* two-atom system of uncharged Mg and Al in free space, lowest electronic state found, relative to the separated-atom limit: scalar-relativistic CCSD(T) (remark: not checked against measurements) interaction energy (1.4 Å apart) 12.69 eV, interaction energy (1.5 Å apart) 9.678 eV, interaction energy (1.6 Å apart) 7.343 eV, interaction energy (1.8 Å apart) 4.139 eV, interaction energy (2 Å apart) 2.058 eV, interaction energy (2.2 Å apart) 0.767 eV
* two-atom system of uncharged Sc and Lu in free space, lowest electronic state found, relative to the separated-atom limit: scalar-relativistic PBE0 (remark: not checked against measurements) interaction energy (0.7 Å apart) 599.7 eV, interaction energy (0.8 Å apart) 354.7 eV, interaction energy (0.9 Å apart) 214.8 eV, interaction energy (1 Å apart) 133.6 eV, interaction energy (1.1 Å apart) 85.32 eV, interaction energy (1.2 Å apart) 55.29 eV
* two-atom system of uncharged Sb and W in free space, lowest electronic state found, relative to the separated-atom limit: scalar-relativistic PBE0 (remark: not checked against measurements; lacks spin-orbit coupling, which matters here) interaction energy (1.1 Å apart) 189.1 eV, interaction energy (1.2 Å apart) 124.5 eV, interaction energy (1.3 Å apart) 82.56 eV, interaction energy (1.4 Å apart) 54.82 eV, interaction energy (1.5 Å apart) 36.11 eV, interaction energy (1.6 Å apart) 23.05 eV
* two-atom system of uncharged Na and Ir in free space, lowest electronic state found, relative to the separated-atom limit: scalar-relativistic ωB97M-V (remark: not checked against measurements; lacks spin-orbit coupling, which matters here) interaction energy (1.5 Å apart) 10.04 eV, interaction energy (1.6 Å apart) 6.591 eV, interaction energy (1.8 Å apart) 2.124 eV, interaction energy (2 Å apart) -0.046 eV, interaction energy (2.2 Å apart) -1.155 eV
* an isolated pair of neutral Cr and Se atoms, lowest electronic state found, relative to the separate atoms: scalar-relativistic ωB97M-V (remark: not checked against measurements) interaction energy (0.6 Å apart) 746.3 eV, interaction energy (0.7 Å apart) 453.7 eV, interaction energy (0.8 Å apart) 282.2 eV, interaction energy (0.9 Å apart) 175.7 eV, interaction energy (1 Å apart) 110.2 eV, interaction energy (1.1 Å apart) 69.74 eV
* two-atom system of uncharged Ca and Ta in free space, lowest electronic state found, relative to the separated-atom limit: scalar-relativistic CCSD(T) (remark: not checked against measurements; lacks spin-orbit coupling, which matters here) interaction energy (1 Å apart) 142.4 eV, interaction energy (1.1 Å apart) 92.37 eV, interaction energy (1.2 Å apart) 60.93 eV, interaction energy (1.3 Å apart) 40.67 eV, interaction energy (1.4 Å apart) 26.98 eV, interaction energy (1.5 Å apart) 17.90 eV
* two-atom system of uncharged In and Lu in free space, lowest electronic state found, relative to the separated-atom limit: scalar-relativistic PBE0 (remark: not checked against measurements) interaction energy (0.4 Å apart) 7781.9 eV, interaction energy (0.45 Å apart) 5363.9 eV, interaction energy (0.5 Å apart) 3779.7 eV, interaction energy (0.6 Å apart) 2030.7 eV, interaction energy (0.7 Å apart) 1159.2 eV, interaction energy (0.8 Å apart) 678.3 eV
* two-atom system of uncharged Cs and Re in free space, lowest electronic state found, relative to the separated-atom limit: scalar-relativistic CCSD(T) (remark: not checked against measurements; lacks spin-orbit coupling, which matters here) interaction energy (1.2 Å apart) 142.7 eV, interaction energy (1.3 Å apart) 94.69 eV, interaction energy (1.4 Å apart) 62.98 eV, interaction energy (1.5 Å apart) 42.24 eV, interaction energy (1.6 Å apart) 28.20 eV, interaction energy (1.8 Å apart) 12.27 eV